* short-circuited Ru(0001)/Pca2_1-Hf0.5Zr0.5O2(111)/Ru(0001) heterostructure, 6 cation planes thick, ordered alloy, hcp Ru strained to fit the film, single domain, polarization counted from cubic fluorite, with Ga in place of all the outermost cations and 1/2 O removed for each outermost cation at its top interface, polarized toward the top interface: PBEsol on r²SCAN+rVV10 geometries (remark: the same calculation in HSE06 missed its lab check; an interface reacted) conduction-band offset from the electrode Fermi level (P away from the interface) 1.60 eV, n-type SBH (polarization into the interface) 2.38 eV, hole injection barrier at the electrode from which the polarization points away 2.42 eV, hole Schottky barrier height with polarization pointing toward the interface 1.64 eV